r2SCAN+rVV10 predicts that the reaction C2H5* + H* → C2H6(g) (recombinative desorption) at two top atoms that face each other across a trough (In-C2H5 and As-H) on otherwise bare InAs(110) (1.57 nm² surface cell) has a C-H distance at the transition state (a bond that the reaction forms) of 1.60 Å, a In-C distance at the transition state (a bond that the reaction breaks) of 2.40 Å, a As-H distance at the transition state (a bond that the reaction breaks) of 1.73 Å and a lower bound on the transition state's imaginary frequency of 1092 cm-1.
r2SCAN on HSE06 geometries predicts that a complex of phosphorus substituting for silicon and carbon substituting for nitrogen in sinoite (disilicon dinitride oxide) (-1 charge state, S = 1/2, symmetry close to C1) (remark: this charge is never the stable one) has a net spin on all the C atoms of 0.01 electrons, a net spin on all the N atoms of 0.28 electrons, a net spin on all the O atoms of 0.18 electrons, a net spin on all the P atoms of 0.46 electrons and a net spin on all the Si atoms of 0.07 electrons.
HSE06 ΔSCF on r2SCAN+rVV10 geometries predicts that an S atom (bonded to 2 H, and to Hf of the surface; donating an H bond to O) of intact adsorbed H2S on fluorinated monoclinic HfO2(001), with 7.6 bridging F per nm² (coverage 0.95 per nm²) (remark: its lab check passed, but had no case like this; one of several forms of this termination; the surface is metastable, as it has a lower form) has a core-level S 2p3/2 binding energy (from the vacuum level of the adsorbate-free surface, calibrated to one measured line) of 169.93 eV.
HSE06 gives yttrium substituting for magnesium in orthorhombic MgZnO₂ in Pmc2₁ (chemically ordered alloy) (remark: a further charge may be stable; this method missed its lab check) a highest stable charge of 1 e and a lowest stable charge of 0.00 e.
r2SCAN on r2SCAN+rVV10 geometries gives a C atom (bonded to 3 H and N) of intact adsorbed MeNH2 on clean (0001) face of Al₂O₃ in the alpha phase (at a coverage of 0.73/nm²) a Bader charge of C (ground state) of 0.26 e, a Bader charge of C (with the core hole, counting its charge) of -0.80 e and an adsorbate's gain of Bader electrons with the core hole (which overstates the charge transfer) of 0.09.
r2SCAN ΔSCF on r2SCAN+rVV10 geometries predicts that a surface Zn atom (bonded to 3 O, and to Cl of the adsorbate; 1.3 Å below the adsorbate-free surface's top heavy atom) beside intact adsorbed AlCl3 on hydroxyl-terminated wurtzite ZnO(0001) with bridging OH at a surface density of 5.6 nm⁻² (at a coverage of 0.92/nm²) (remark: its lab check passed, but had no case like this; the slab has an unscreened polarization field; partly dissociated, with a bond stretched by over 18%; the slab's own field lowers the top's lines by roughly 0.2 eV against the substrate's; at best metastable, as a reacted form is lower; a bond of the surface opens) has a core-level Zn 2p3/2 binding-energy shift (relative to the substrate's own line) of 0.54 eV and an initial-state part of the Zn 2p3/2 shift (relative to the substrate's own line) of 0.46 eV.
DD-PBE0 predicts that substitutional F on the O site in amorphous Ga-Zn-O (Ga:Zn = 1:1) (per-site values, averaged) (remark: a learned potential made the glass; not checked against measurements; a lower hop is often missed; one hop doesn't show how mobile it is) has a lowest single-hop barrier (charge +1, F moves to another place) of 1.61 eV.
r2SCAN+rVV10//rev-vdW-DF2 predicts that the reaction MoH2Cp2* → MoH2(cyclo[CCHCHCHCH])(Cp)* + H* on Mo(110) precovered with 11.4 H per nm² (1.75 nm² cell) (remark: the same calculation in rev-vdW-DF2 missed its lab check on clean surfaces' barriers; an adsorbate's ring lies on the surface, and has nearly left its metal; an adsorbed state may be short-lived; the barrier may be far too high, as the path may not begin at the reactant's lowest pose) has an activation barrier from the adsorbed reactant of 1.19 eV.